Computed values

| Compound | Functional | Remark | log10 of an upper limit on the rate constant (cm³ molecule⁻¹ s⁻¹) at 100 °C in the high-pressure limit | log10 of an upper limit on the rate constant (cm³ molecule⁻¹ s⁻¹) at 200 °C in the high-pressure limit | log10 of an upper limit on the rate constant (cm³ molecule⁻¹ s⁻¹) at 300 °C in the high-pressure limit | log10 of an upper limit on the rate constant (cm³ molecule⁻¹ s⁻¹) at 400 °C in the high-pressure limit |
|---|---|---|---|---|---|---|
| the gas-phase ligand exchange YCl3 + SiH(CH3)3 → YHCl2 + SiCl(CH3)3 | collision-limit rate theory on PBE0-D3(BJ)//ωB97X-D3(BJ) | not checked against measurements; no saddle was found, and the real rate may be far lower | -25.3 | -21.7 | -19.4 | -17.7 |
| the gas-phase ligand exchange SnHCl3 + AlH3 → SnH2Cl2 + AlH2Cl | collision theory for hard spheres 5 Å across | not checked against measurements; no saddle was found, and the real rate may be far lower | -9.4 | -9.3 | -9.3 | -9.2 |